1. In7Te10 in R32, at 600 K: r2SCAN+rVV10 50% thermal conductivity accumulation frequency at 100 nm grain size 14 1/cm, 90% thermal conductivity accumulation frequency at 100 nm grain size 47 1/cm